r²SCAN+SOC gives VSi in P213 a volume of 13 A^3/atom.